formula, symmetry, method, density [g/cm³], mean distance to the nearest neighbour [Å], lattice constant a [Å], mean distance from the Ba site to its 8 nearest neighbours [Å]
Pt₆MgBaO₈, Pm3̄, GGA-PBE, 11.92, 2.146, 5.881, 2.773